First-principles data

Formula	Symmetry	Case	Functional	WF [eV]
Fe₄Ir (312)	I4/m	-	r2SCAN meta-GGA	4.26
MnCo₃ (202̄1)	P6₃/mmc	-	r2SCAN meta-GGA	4.54
Mn₄Ir₂Zn₂C (112)	P4/mmm	-	r2SCAN meta-GGA	4.73
CoCuGa₂ (331)	Fm3̄m	-	r2SCAN meta-GGA	4.57
HfSb (201)	P2₁3	-	DFT (PBEsol)	4.06
CrCoNiCuH₄ (112)	I4̄m2	-	r2SCAN meta-GGA	4.71
W₄Tc (011̄2)	R3̄m	-	r2SCAN meta-GGA	4.16
W₄Al (231)	I4/m	-	r2SCAN meta-GGA	4.55
Ni₃CuAl₄ (111)	P4/mmm	no spin	r2SCAN meta-GGA	4.70
Mg₂V₂Rh₅Al (0001)	R3̄m	-	r2SCAN meta-GGA	3.79
Na2ZnSn	Cmcm	(110) surface	r2SCAN meta-GGA	3.00
Zr3O	P6222	(11-22) surface	r2SCAN meta-GGA	3.35
Ta₃BC₂ (010)	Cmcm	-	r2SCAN meta-GGA	3.13
ordered Sn₀.₈Ge₀.₂ (017)	Imma	-	r2SCAN meta-GGA	4.41
Sc₂Ni₃Si (112̄2)	P6₃/mmc	no spin	r2SCAN meta-GGA	3.93
ZrIr4Zn	P4/mmm	(001) surface	r2SCAN meta-GGA	4.37
Ru₃Ge₇ (211)	Im3̄m	-	r2SCAN meta-GGA	4.57
FePd₆Au (103)	I4₁/amd	-	r2SCAN meta-GGA	4.85
CdZr₂O₂ (105)	I4/mmm	-	r2SCAN meta-GGA	3.47
Cu2Sb-type manganese aluminum germanide (111)	-	-	DFT (PBEsol)	4.36
Mn4Cu2Au2N	I4/mmm	(114) surface	r2SCAN meta-GGA	4.68
Mn₃Al (101̄2)	P6₃/mmc	-	r2SCAN meta-GGA	4.01
FeCoAl2	P4/mmm	(110) surface	r2SCAN meta-GGA	4.78
Mn₄CoAu (201)	P4₂/mmc	-	r2SCAN meta-GGA	3.91